Simulation summary

| Compound | Space group | System | Theory | Result |
|---|---|---|---|---|
| LaScO₃ | P3m1 | keeping the LaLuO₃ lattice | DFT-PBE | C11 161.7 GPa; C12 104.3 GPa; C13 42.28 GPa; C33 73.91 GPa; C44 44.70 GPa |
| Sr₂FeNbO₆ | P4/mmm | - | PBE+rVV10L | density of states within about 0.2 eV of the Fermi energy 0.276 states/eV per atom; maximum site-projected spin moment 3.243 μ_B |